Simulation summary

monoclinic V$_{4}$TaS$_{8}$ (space group C2/m) / AM05 (remark: doubtful: it includes the strain energy of another functional's geometry) / energy of mixing ΔE$_{mix}$ (reference states: V$_{5}$S$_{8}$ and Ta$_{5}$S$_{8}$, both in space group C2/m) 40.67 meV/atom